Computed values

Formula & Symmetry & Functional & Calculated lowest direct band-gap energy E$_{dir}$ [eV] \\
\hline
Mo4S7Se & P3m1 & HSE06@PBE & 1.886 \\